Formula  Space group  System  Functional  net spin magnetization integrated over the cell [μB]  Maximum atom-resolved spin moment [μB]
ADP (H6PNO4)  I-42d  substitutional C impurity at the N site, sublattice concentration 1/4  PBE0  1  0.227
CaIrO3-type MgGeO3  -  substitutional Ag impurity at the Mg site, sublattice concentration 1/6  DFT (PBEsol)  1  0.411